Computed values

Cl-terminated Si(110), reaction P(SiH3)3(g) + Cl* → P(SiH3)2* + SiH3Cl(g) (exchange with a surface group; the two bonds swap partners) at a surface Si atom, 1.25 nm² cell by HSE06-D3(BJ)//r2SCAN+rVV10 (remark: not checked against measurements; includes the strain of a crowded layer) → adsorption energy before reaction (negative if bound) -0.50 eV, reaction energy (from the separated reactants to the separated products) 0.42 eV, reaction energy (from the separated reactants to the adsorbed products, before desorption) 0.15 eV, desorption energy of the gaseous product 0.27 eV
otherwise H-covered Si(001)-2×1, reaction SiHCl3(g) → SiHCl2* + Cl* (dissociative adsorption) at the two atoms of one dimer (bare Ge and bare Ge), 2.36 nm² cell by HSE06-D3(BJ)//r2SCAN+rVV10 (remark: not checked against measurements) → adsorption energy before reaction (negative if bound) -0.54 eV, reaction energy (from the separated reactants to the product) -1.93 eV
β-Si₃N₄(0001) (OH: 6.0 nm⁻², NH: 6.0 nm⁻²), etch step (*N)2(*NH)Si(OH) + HF(g) → (*N)2SiF(OH)···*NH2 (HF adding across the Si-N back bond (to *NH), with a neighbouring group of the surface as the proton's relay), 1.50 nm² cell by RPBE//r2SCAN+rVV10 (remark: not checked against measurements; the surface is metastable, as it has a lower form) → adsorption energy before reaction (negative if bound) -0.21 eV, reaction energy (from the separated reactants to the product) 0.98 eV, reaction energy (from the separated reactants to the product, at the best site found) 0.84 eV
hydroxylated α-quartz SiO₂(0001) (9.7 geminal silanols/nm²), etch step (*O)2SiF2 + H2(g) → (*O)SiHF2 + *OH (H2 breaking the Si-O back bond), 1.44 nm² cell by r2SCAN+rVV10 (remark: not checked against measurements) → adsorption energy before reaction (negative if bound) -0.09 eV, reaction energy (from the separated reactants to the product) 1.01 eV, reaction energy (from the separated reactants to the product, at the best site found) 0.90 eV
unpassivated Mo(110) surface, reaction EtSH → SEt* + H* (dissociative adsorption), 1.12 nm² cell by rev-vdW-DF2//r2SCAN+rVV10 (remark: not checked against measurements) → adsorption energy before reaction (negative if bound) -1.73 eV, reaction energy (from the separated reactants to the product) -3.34 eV
amorphous HfO₂ with 6.7 OH/nm², reaction O-H* + MoO2Cl2 → O-MoO2Cl* + HCl (first ligand exchange), 1.19 nm² cell by ωB97M-V//r2SCAN+rVV10 (remark: not checked against measurements; one patch of a glass that a learned potential made) → adsorption energy before reaction (negative if bound) -1.87 eV, reaction energy (from the separated reactants to the separated products, at the best site found) -1.21 eV
a-Si₂N₂O with coverages of 1.7 nm⁻² for NH₂, 3.4 nm⁻² for OH and 3.4 nm⁻² for NH, etch step (*NH)2(*O)Si(OH) + HF(g) → (*NH)2SiF(OH) + *OH (HF breaking the Si-O back bond, with a neighbouring group of the surface as the proton's relay), at the Si that starts bonded to O at 1.62, O at 1.66, N at 1.70 and N at 1.73 Å, whose 1.66 Å bond breaks, 1.18 nm² cell by rev-vdW-DF2//r2SCAN+rVV10 (remark: not checked against measurements; one patch of a glass that a learned potential made; one site of one small amorphous model; the surface is metastable, as it has a lower form) → adsorption energy before reaction (negative if bound) -0.48 eV, reaction energy (from the separated reactants to the product, at the best site found) -0.73 eV
clean GaAs(001)(2×4)-β2, reaction PH3(g) → PH2* + H* (dissociative adsorption) at the two atoms of one dimer (bare As and bare As), the dimer is a top one, 2.55 nm² cell by HSE06-D3(BJ)//r2SCAN+rVV10 (remark: not checked against measurements) → adsorption energy before reaction (negative if bound) -0.93 eV, reaction energy (from the separated reactants to the product) 0.09 eV